compound, space group, case, functional, result
calcium chloride, -, "slab model of the (101) surface, ≈14 Å thick, Cl → Br substitution at the outermost Cl sites", HSE, theoretical energy band gap 5.69 eV
monoclinic copper(II) hexafluorozirconate, C2/m, "(100) surface plane, d_slab = 8.6 Å", HSE, largest local magnetic moment (spin contribution) 0.859 μB
MgS, Cm, -, AM05, m_h* (harmonic average over directions) 0.759 m_0
Ir2Zn2Ga, P4/mbm, "Al substituting for Zn, 1 in 12", GGA-PBEsol, average DOS within approximately ±0.4 eV of the Fermi level 0.322 states/eV per atom